DFT results

hydrogen at the coincidence-lattice interface of copper (111) with the nitrogen-terminated (0001) face of WC-type TaN, one solute atom per 0.66 nm², matched at 4:3 surface cells, rotated by 30°, TaN strained by -0.6% and -0.6% / r2SCAN (remark: this method missed its lab check; an idealized interface, with no sites tried inside the TaN; the fracture surfaces are metastable) / Rice-Wang change in the work of separation per solute atom (negative if embrittling) (solute on the Cu fracture surface) -0.21 eV / change in the work of separation per area (solute on the Cu fracture surface) -0.05 J/m²
fluorine solute at the Σ7 CSL symmetric tilt boundary (321)[-111] in fcc copper, one solute atom per 0.96 nm² / PBEsol (remark: only its sign in r2SCAN was checked against measurements) / Rice-Wang change in the work of separation per solute atom (negative if embrittling) (solute at its most stable site on either fracture surface) -1.83 eV
Ni substituting for Sc at the coincidence interface of Al3Sc(111) with O-terminated α-quartz SiO2(0001), one solute atom per 0.87 nm², matched at 3:4 surface cells, rotated by 30°, SiO2 strained by 1.7% and 1.7% / RPBE (remark: the same calculation in r2SCAN missed its lab check; an idealized interface, with no sites tried inside the SiO2; the partner has distorted; a lower structure may exist; the conductor would break within itself first; the fracture surfaces are metastable; the bare oxygen-rich face may have a lower form) / Rice-Wang change in the work of separation per solute atom (negative if embrittling) (solute on the Al3Sc fracture surface) -0.49 eV
Co substituting for Al at the Σ3 (112)[1-10] symmetric tilt grain boundary in IrAl with the CsCl structure, one solute atom per 0.88 nm² / PBEsol (remark: not checked against measurements) / Rice-Wang change in the work of separation per solute atom (negative if embrittling) (solute at its most stable site on either fracture surface) 0.47 eV
Ru substituting for Ni at the Σ11 (113)[1-10] symmetric tilt grain boundary in fluorite NiSi2, one solute atom per 0.72 nm² / RPBE (remark: not checked against measurements; the cut leaves faces that lie above the crystal's plain ones) / Rice-Wang change in the work of separation per solute atom (negative if embrittling) (solute at its most stable site on either fracture surface) 0.81 eV
Mn substituting for Co at the Σ3 (112)[1-10] symmetric tilt grain boundary in fluorite CoSi2, one solute atom per 1.04 nm² / RPBE (remark: not checked against measurements; the fracture surfaces are metastable) / Rice-Wang change in the work of separation per solute atom (negative if embrittling) (solute at its most stable site on either fracture surface) -0.69 eV
Sn at the (11-23)[1-100] symmetric tilt grain boundary in hcp Ru, one solute atom per 0.83 nm² / PBEsol (remark: only its sign in r2SCAN was checked against measurements) / Rice-Wang change in the work of separation per solute atom (negative if embrittling) (solute at its most stable site on either fracture surface) -1.83 eV
Al substituting for Co at the coincidence interface of Si-terminated CoSi2(111) with bcc Ta(110), one solute atom per 1.22 nm², matched at 5:8 surface cells, rotated by 24.7°, Ta strained by 0.5% and -1.5% / RPBE (remark: the same calculation in r2SCAN missed its lab check; an idealized interface, with no sites tried inside the Ta; the conductor would break within itself first) / Rice-Wang change in the work of separation per solute atom (negative if embrittling) (solute on the CoSi2 fracture surface) -0.83 eV
Na at the coincidence interface of Cu(111) with N-terminated TiN(111), one solute atom per 0.66 nm², matched at 4:3 surface cells, rotated by 30°, TiN strained by -2.4% and -2.4% / r2SCAN (remark: this method missed its lab check; an idealized interface, with no sites tried inside the TiN; the two sides sheared, so it depends on the coverage) / Rice-Wang change in the work of separation per solute atom (negative if embrittling) (solute on the TiN fracture surface) -3.26 eV / change in the work of separation per area (solute on the TiN fracture surface) -0.79 J/m²
Zr on the Co site at the CSL interface between Si-terminated CoSi2(111) and Ta-terminated TaN(0001) in the WC structure, one solute atom per 0.86 nm², matched at 7:12 surface cells, rotated by 10.9°, TaN strained by -2.2% and -2.2% / RPBE (remark: the same calculation in r2SCAN missed its lab check; an idealized interface, with no sites tried inside the TaN; the conductor would break within itself first) / Rice-Wang change in the work of separation per solute atom (negative if embrittling) (solute on the CoSi2 fracture surface) 0.19 eV
Nb at the Cu(111)/Ru(0001) coincidence interface, one solute atom per 0.72 nm², matched at 13:12 surface cells, rotated by 16.1°, Ru strained by -2.7% and -2.7% / RPBE (remark: the same calculation in r2SCAN missed its lab check; an idealized interface, with no sites tried inside the Ru; the conductor would break within itself first) / Rice-Wang change in the work of separation per solute atom (negative if embrittling) (solute on the Ru fracture surface) 0.43 eV
tantalum at the coherent heterophase boundary joining the (111) plane of rhodium to the (0001) plane of ruthenium, one solute atom per 0.75 nm², matched at 1:1 surface cells, rotated by 0°, Ru strained by -0.6% and -0.6% / RPBE (remark: the same calculation in r2SCAN missed its lab check; an idealized interface, with no sites tried inside the Ru; the conductor would break within itself first) / Rice-Wang change in the work of separation per solute atom (negative if embrittling) (solute on the Rh fracture surface) -0.51 eV
B at the coincidence interface of Rh(111) with Ti(0001), one solute atom per 1.00 nm², matched at 16:13 surface cells, rotated by 13.9°, Ti strained by 1.6% and 1.6% / PBEsol (remark: the same calculation in r2SCAN missed its lab check; an idealized interface, with no sites tried inside the Ti; a lower structure may exist; a lower, rearranged form on a fracture surface isn't counted; the conductor would break within itself first) / Rice-Wang change in the work of separation per solute atom (negative if embrittling) (solute on the Rh fracture surface) -0.02 eV
Ca at the Cu(111)/β-Si3N4(0001) coincidence interface, one solute atom per 0.50 nm², matched at 9:1 surface cells, rotated by 0°, Si3N4 strained by -0.3% and -0.3% / PBEsol (remark: the same calculation in r2SCAN missed its lab check; an idealized interface, with no sites tried inside the Si3N4; the conductor would break within itself first; the fracture surfaces are metastable) / Rice-Wang change in the work of separation per solute atom (negative if embrittling) (solute on the Cu fracture surface) -1.42 eV
chromium at the coincidence-lattice interface of rhodium (111) with the aluminum-terminated (0001) face of α-phase Al2O3, one solute atom per 0.75 nm², matched at 3:1 surface cells, rotated by 30°, Al2O3 strained by -2.2% and -2.2% / RPBE (remark: the same calculation in r2SCAN missed its lab check; an idealized interface, with no sites tried inside the Al2O3; the cell's two interfaces act on each other across the thin layer) / Rice-Wang change in the work of separation per solute atom (negative if embrittling) (solute on the Rh fracture surface) 0.00 eV
Si-substituted Hf site at the (-111) twin boundary of monoclinic-phase HfO2, charge 0, one solute atom per 1.32 nm² / HSE06 (remark: not checked against measurements) / Rice-Wang change in the work of separation per solute atom (negative if embrittling) (solute left where the cleavage finds it) 2.56 eV